| crystal | space group | theory | maximum magnitude of the atomic-sphere moment μ(Zn) [μB] | maximum magnitude of the atomic-sphere moment μ(F) [μB] |
|---|---|---|---|---|
| Rb$_{2}$Zn$_{2}$F$_{7}$ | Cmmm, no. 65 | HSE06 | 0.16 | 0.13 |